DFT results

PBE run on MgZnO2 [P3m1] finished: calculated band gap = 1.56 eV [measured: Mg0.5Zn0.5O (alloy): band gap = 4.5 eV (film, metastable solid solution)]